Crystal, Space group, System, Method, Remark, Result
ZnO, -, "Ag_Zn-Na_Zn associate, charge 0, spin 1, about Cs symmetry, nucleus: Zn with 4 O at 1.95 to 1.96 Å, 3.35 Å from the atom with the most spin, mean of 2 alike", r²SCAN on HSE06 geometries, -, site spin magnetisation (Voronoi-cell integration) 0.011 electrons
GaAs, -, "Cr_Ga center, charge -1, spin 2, about Cs symmetry, nucleus: Cr with 4 As at 2.48 to 2.51 Å, part of the defect and with the most spin", DD-PBE0 on HSE06 geometries, -, site spin magnetisation (Voronoi-cell integration) 3.818 electrons
diamond-cubic Ge, Fd-3m, "W on Ge's site, at the measured lattice, charge -1, spin 1/2, about D2d symmetry, nucleus: Ge with 4 Ge at 2.45 Å, 4.01 Å from the atom with the most spin, mean of 4 alike", DFT-HSE06, -, site spin magnetisation (Voronoi-cell integration) 0.017 electrons; s-projected spin magnetization within the atom's PAW sphere 0.005 electrons; p-orbital spin population in the atom's PAW sphere 0.009 electrons
4H-SiC, -, "C_Si-C_Si associate, 4H polytype, charge +1, spin 1/2, on the quasi-cubic site of Si and the quasi-cubic site of Si, about C1 symmetry, nucleus: Si with 4 C at 1.88 to 1.92 Å, 4.29 Å from the atom with the most spin", DD-PBE0 on HSE06 geometries, -, site spin magnetisation (Voronoi-cell integration) 0.014 electrons
o-HfO2, Pca21, "Mg_Hf-Si_Hf associate, charge -1, spin 1/2, about C1 symmetry, nucleus: Si with 6 O at 1.75 to 1.89 Å, part of the defect, 1.75 Å from the atom with the most spin", PBEsol on HSE06 geometries, this charge is never the stable one; the electron may be partly the host's own, site spin magnetisation (Voronoi-cell integration) -0.009 electrons
monoclinic ZrO2, -, "Ti_Zr-F_i associate, charge -2, spin 1/2, about C1 symmetry, nucleus: Zr with 7 O at 2.03 to 2.33 Å, 3.74 Å from the atom with the most spin", DD-PBE0 on HSE06 geometries, -, site spin magnetisation (Voronoi-cell integration) 0.005 electrons
HfZrO4, Pc, "Si_Hf-Ta_Hf associate, polar orthorhombic phase, Hf and Zr in alternate (001) planes, charge 0, spin 1/2, about C1 symmetry, nucleus: O with 1 Ta at 2.10 Å, 2 Zr at 2.15 to 2.20 Å and 1 Hf at 2.26 Å, 2.1 Å from the atom with the most spin", r²SCAN on HSE06 geometries, this charge is never the stable one, site spin magnetisation (Voronoi-cell integration) 0.041 electrons
alpha-Al2O3, R-3c, "Ca_Al-Ge_Al associate, charge +1, spin 1/2, about C1 symmetry, nucleus: Al with 6 O at 1.80 to 2.01 Å, 1.99 Å from the atom with the most spin", DD-PBE0 on HSE06 geometries, -, site spin magnetisation (Voronoi-cell integration) -0.008 electrons
ZrSiO4, I41/amd, "F on O's site, charge 0, spin 1/2, about Cs symmetry, nucleus: F with 1 Si at 1.65 Å and 1 Zr at 2.28 Å, part of the defect, 2.83 Å from the atom with the most spin", r²SCAN on HSE06 geometries, this charge is never the stable one, site spin magnetisation (Voronoi-cell integration) 0.053 electrons
α-quartz SiO2, -, "Hf_Si-S_O associate, charge -1, spin 1/2, about C1 symmetry, nucleus: Hf with 3 O at 1.94 to 1.97 Å and 1 S at 2.42 Å, part of the defect and with the most spin", PBEsol on HSE06 geometries, this charge is never the stable one, site spin magnetisation (Voronoi-cell integration) 0.373 electrons
rutile TiO2, P42/mnm, "Os_Ti center, charge +3, spin 1/2, about D2h symmetry, nucleus: Ti with 6 O at 1.91 to 2.09 Å, 3.64 Å from the atom with the most spin, mean of 4 alike", r²SCAN on HSE06 geometries, -, site spin magnetisation (Voronoi-cell integration) 0.007 electrons
GaN, -, "Ca_Ga center, charge +1, spin 1, about Cs symmetry, nucleus: Ga with 4 N at 1.94 to 1.95 Å, 4.68 Å from the atom with the most spin, mean of 2 alike", DD-PBE0 on HSE06 geometries, -, site spin magnetisation (Voronoi-cell integration) 0.003 electrons
zinc-blende SiGe, F-43m, "Mn_Si center, an ordered alloy, charge -1, spin 2, about Cs symmetry, nucleus: Ge with 3 Si at 2.36 to 2.40 Å and 1 Mn at 2.47 Å, 2.47 Å from the atom with the most spin, mean of 2 alike", DFT-HSE06, may be spin-contaminated, site spin magnetisation (Voronoi-cell integration) -0.046 electrons; s-projected spin magnetization within the atom's PAW sphere -0.011 electrons; p-orbital spin population in the atom's PAW sphere -0.052 electrons; atomic d spin population ρ_d (PAW sphere) 0.007 electrons
zinc-blende GaP, F-43m, "Ge on P's site, charge 0, spin 1/2, about C1 symmetry, nucleus: Ga with 3 P at 2.34 to 2.36 Å and 1 Ge at 2.52 Å, 2.52 Å from the atom with the most spin", r²SCAN on HSE06 geometries, sensitive to the k-mesh, site spin magnetisation (Voronoi-cell integration) 0.109 electrons
rutile SnO2, -, "In_Sn-H_i associate, charge +1, spin 1/2, about C1 symmetry, nucleus: Sn with 6 O at 2.00 to 2.17 Å, 2.17 Å from the atom with the most spin", r²SCAN on HSE06 geometries, -, site spin magnetisation (Voronoi-cell integration) -0.007 electrons
AlN, -, "vanadium on the Al site, charge -1, spin 3/2, about C1 symmetry, nucleus: Al with 4 N at 1.86 to 1.91 Å, 3.03 Å from the atom with the most spin", PBEsol on HSE06 geometries, -, site spin magnetisation (Voronoi-cell integration) 0.010 electrons